First-principles data

Crystal, Functional, Shortest ruthenium-ruthenium distance [Å]
(22-45)[1-100] symmetric tilt GB in hcp Ru, r2SCAN meta-GGA, 2.29